Within DFT-PBEsol, Ti2VTe4 (space group P-1) (+2.4% biaxial strain in the (001) plane) is found to have a longest distance from Ti to its first shell of neighbours of 2.938 Å and a strain normal to the (001) plane of -2.257 %.
Ti8CdCu3 (space group C2/m) (+1.2% uniaxial strain along [001]) was studied in DFT-r2SCAN, where its longest distance from Ti to its first shell of neighbours equals 3.020 Å and its mean transverse strain equals -0.471 %.
Within DFT-r2SCAN, Ti2W5 intermetallic (space group Fmmm) is found to have a longest distance from Ti to its first shell of neighbours of 2.766 Å.
ZrTiPd2Si4 (zirconium titanium palladium silicide) (space group Pm) (+1.5% biaxial strain parallel to (001)) was studied in DFT-r2SCAN, where its longest distance from Ti to its first shell of neighbours equals 2.897 Å and its strain normal to the (001) plane equals -2.476 %.